DFT results

AlV₂C (P6₃/mmc), Cl at an interstitial site (Clᵢ), most stable site, Cl next to 3 Al and 2 V
functional: r²SCAN
closest Cl-Al contact: 2.22 Å
closest Cl-V contact: 2.24 Å
distance between the Cl atom and the closest Al site of the perfect lattice: 1.67 Å